DFT results

Ca₂MnAl₃ (No. 5) (double counting: fixed, bands: pbesol, kelvin: 600) was studied in PBEsol+DMFT at 600 K with a fixed double counting, paramagnetic, where its DMFT gap in the paramagnetic phase equals 0.0 eV, its max. long-lived local moment m_z (DMFT, PM phase) equals 3.60 μB and its maximum DMFT instantaneous local moment √⟨m_z²⟩ equals 3.73 μB. Sr₄CoPd₃ (No. 38) (double counting: fixed, bands: r2scan, kelvin: 600) was studied in r2SCAN+DMFT at 600 K with a fixed double counting, paramagnetic, where its DMFT gap in the paramagnetic phase equals 0.0 eV, its max. long-lived local moment m_z (DMFT, PM phase) equals 1.49 μB and its maximum DMFT instantaneous local moment √⟨m_z²⟩ equals 1.71 μB. Within PBEsol+DMFT at 600 K with a fixed double counting, paramagnetic, Co₂Ni (No. 63) is found to have a DMFT gap in the paramagnetic phase of 0.0 eV, a correlation-induced mass enhancement calculated with DMFT of 2.30, an electronic specific heat coefficient γ per formula unit from dynamical mean-field theory of 62.5 mJ/(mol K²), a maximum DMFT instantaneous local moment √⟨m_z²⟩ of 1.64 μB and a max. long-lived local moment m_z (DMFT, PM phase) of 0.90 μB. Within r2SCAN+DMFT at 600 K with a fixed double counting, paramagnetic, Fe₃CoAl₄ (No. 1) is found to have a DMFT gap in the paramagnetic phase of 0.0 eV, a maximum DMFT instantaneous local moment √⟨m_z²⟩ of 2.05 μB and a max. long-lived local moment m_z (DMFT, PM phase) of 1.32 μB. Sm₂CrCo₃Si₄ (No. 115) (double counting: fixed, bands: r2scan, kelvin: 600) was studied in r2SCAN+DMFT at 600 K with a fixed double counting, paramagnetic (remark: 4f levels left out; 4f moments left out), where its DMFT gap in the paramagnetic phase equals 0.0 eV, its long-time local moment from DMFT equals 1.95 μB and its instantaneous local moment from dynamical mean-field theory equals 2.66 μB. LiMn₈N₁₂ (No. 187) (double counting: following, bands: pbesol, kelvin: 600) was studied in PBEsol+DMFT at 600 K, paramagnetic, where its DMFT gap in the paramagnetic phase equals 0.0 eV, its correlation-induced mass enhancement calculated with DMFT equals 1.60, its electronic specific heat coefficient γ per formula unit from dynamical mean-field theory equals 49.7 mJ/(mol K²), its max. long-lived local moment m_z (DMFT, PM phase) equals 1.00 μB and its maximum DMFT instantaneous local moment √⟨m_z²⟩ equals 2.23 μB. Within r2SCAN+DMFT at 600 K with a fixed double counting, paramagnetic, MgMn₂B₄ (No. 71) (double counting: fixed, bands: r2scan, kelvin: 600) is found to have a DMFT gap in the paramagnetic phase of 0.0 eV, a long-time local moment from DMFT of 1.43 μB and an instantaneous local moment from dynamical mean-field theory of 2.33 μB. Within PBEsol+DMFT at 600 K with a fixed double counting, paramagnetic, Mn3Al10 (P63/mmc) (double counting: fixed, bands: pbesol, kelvin: 600) is found to have a DMFT gap in the paramagnetic phase of 0.0 eV, a correlation-induced mass enhancement calculated with DMFT of 2.22, an electronic specific heat coefficient γ per formula unit from dynamical mean-field theory of 72.5 mJ/(mol K²), a max. long-lived local moment m_z (DMFT, PM phase) of 1.07 μB and a maximum DMFT instantaneous local moment √⟨m_z²⟩ of 2.18 μB. Within r2SCAN+DMFT at 600 K, paramagnetic, LiCrN₂ (No. 122) (double counting: following, bands: r2scan, kelvin: 600) is found to have a DMFT gap in the paramagnetic phase of 0.0 eV, a correlation-induced mass enhancement calculated with DMFT of 1.50, an electronic specific heat coefficient γ per formula unit from dynamical mean-field theory of 10.8 mJ/(mol K²), a max. long-lived local moment m_z (DMFT, PM phase) of 0.48 μB and a maximum DMFT instantaneous local moment √⟨m_z²⟩ of 1.82 μB. V₄MnFe₃ (No. 123) was studied in r2SCAN+DMFT at 600 K with a fixed double counting, paramagnetic, where its DMFT gap in the paramagnetic phase equals 0.0 eV, its maximum DMFT instantaneous local moment √⟨m_z²⟩ equals 2.62 μB and its max. long-lived local moment m_z (DMFT, PM phase) equals 2.34 μB. YFe₂Ge₂ (No. 139) (double counting: fixed, bands: r2scan, kelvin: 600) was studied in r2SCAN+DMFT at 600 K with a fixed double counting, paramagnetic, where its DMFT gap in the paramagnetic phase equals 0.0 eV, its max. long-lived local moment m_z (DMFT, PM phase) equals 1.45 μB and its maximum DMFT instantaneous local moment √⟨m_z²⟩ equals 2.18 μB. In the lab, YFe2Ge2 (ThCr2Si2 type, I4/mmm) shows a band gap of 0 eV (a metal, no gap). Within PBEsol+DMFT at 600 K, paramagnetic, ZnCo₃N₄ (No. 215) (double counting: following, bands: pbesol, kelvin: 600) is found to have a DMFT gap in the paramagnetic phase of 0.0 eV, a correlation-induced mass enhancement calculated with DMFT of 1.50, an electronic specific heat coefficient γ per formula unit from dynamical mean-field theory of 32.4 mJ/(mol K²), a max. long-lived local moment m_z (DMFT, PM phase) of 0.50 μB and a maximum DMFT instantaneous local moment √⟨m_z²⟩ of 1.73 μB.